According to r²SCAN+rVV10 with HSE06 band edges, Cr on Li's site in LiCaYBr6 [P-31c] has a no. of unpaired electrons for defect charge +2 of 3, a no. of unpaired electrons for defect charge +1 of 4 and a no. of unpaired electrons for defect charge 0 of 5. According to HSE, a (010)-oriented ordered Ge0.3125Si0.6875 surface [P1] (outermost layer Ge, subsurface Ge, Si and Si, from the bulk band edges) has a conduction band minimum below the vacuum level of 3.8 eV. At the r²SCAN with HSE06 band edges level, F_O in CaZrV2O8 [I-4m2] (atomic position 8i: 0.32, 0, 0.06) (remark: further charges may be stable) shows a trap level Et − Ev (0/+) of 3.02 eV and a trap depth Ec − Et (0/+) of 0.96 eV. At the r²SCAN level, a (10-1)-oriented Ba8NiPdAu2 surface [P2/m] (outermost layer 2 Ba, subsurface 2 Ba and NiPdAu2) shows an E_surf of 0.4 J/m2.